DFT results

Ca$_2$MgAsClI$_2$ (Pm, #6) by LDA -> electron effective mass 0.32 m₀
HfTiN$_2$O (I4mm, #107) by r2SCAN (remark: doubtful) -> electron effective mass 0.37 m₀
ordered Ga$_{0.875}$Al$_{0.125}$Se (P3m1, #156) by r²SCAN+D3(BJ) -> electron effective mass 0.44 m₀
CdAlSbSe (R3m, #160) by r2SCAN -> electron effective mass 0.12 m₀
ordered Ba$_{1.5}$Sr$_{0.5}$CdS$_3$ (Cm, #8) by PBEsol -> electron effective mass 0.28 m₀
CsRbHgGeSe$_4$ (I-4, #82) by r²SCAN+D3(BJ) -> electron effective mass 0.36 m₀
Sn$_6$SiO$_8$ (F-43m, #216) by r²SCAN+rVV10 -> electron effective mass 0.46 m₀
Pb2MgSnTe4 (R-3m) by r2SCAN -> electron effective mass 0.17 m₀